Within PBEsol on HSE06 geometries, the complex formed by a substitutional aluminum impurity at the gallium site and a substitutional titanium impurity at the gallium site (AlGa–TiGa) in β-gallium(III) oxide (charge 0, spin 1/2, on the Ga site with 6 O at a mean 2.00 Å and the Ga site with 6 O at a mean 2.00 Å, about C1 symmetry, nucleus: Ga with 4 O at 1.83 to 1.87 Å, 3.44 Å from the atom with the most spin) (remark: rough, as it's sensitive to the k-mesh; the isotropic part lacks core polarization) is found to have an isotropic hyperfine parameter a(⁶⁹Ga) of 2.51 MHz and a ⁶⁹Ga anisotropic hyperfine parameter b (A∥ = a + 2b) of 0.42 MHz.
Within RPBE on r2SCAN geometries, Zn-for-W substitution in amorphous W2C (mean over sites) (remark: not checked against measurements; a learned potential made the glass) is found to have an E_sub with μ_Zn and μ_W set to the bulk elements of 0.71 eV.